amorphous SiO2 with 4.1 OH per nm², reaction O-H* + RuCp2 → O-Ru(C5H5)* + CpH (RuCp2 = bis(cyclopentadienyl)ruthenium) at a full inhibitor layer of acetic acid (bound by AcOH + OH* → C2H3O2* + H2O; 3.4 per nm²), less one molecule per cell,, 1.45 nm² cell, gas at 10 Pa by transition-state theory on r2SCAN+rVV10 (remark: not checked against measurements; one patch of a glass that a learned potential made; the slab has a lower form; with estimated vibrations) -> log10 of the desorption rate constant of the gaseous product in s⁻¹ at 250 °C 6.5, log10 of the reactive sticking coefficient at 250 °C -21.4